optB86b-vdW run on BInSb2 (R3m, rhombohedral) finished: density of states N(E) averaged over approximately E_F ± 0.2 eV = 0.230 states/eV per atom, mean magnitude of the group velocity on the Fermi surface = 4.636 10⁵ m/s
WC run on Hf2O (P-3m1) finished: density of states N(E) averaged over approximately E_F ± 0.2 eV = 0.245 states/eV per atom, mean magnitude of the group velocity on the Fermi surface = 6.438 10⁵ m/s
LAK run on intermetallic Au2Pb3 (P63/mmc, hexagonal), +1% biaxial (0001) strain at constant perpendicular cell length finished: density of states N(E) averaged over approximately E_F ± 0.2 eV = 0.484 states/eV per atom
LDA run on manganese silver tin telluride Mn2AgSnTe4 (I-42m, tetragonal), at the lattice parameters of Mn2AgSnSe4 finished: density of states N(E) averaged over approximately E_F ± 0.2 eV = 0.420 states/eV per atom, highest spin magnetic moment among all atomic sites = 3.811 Bohr magnetons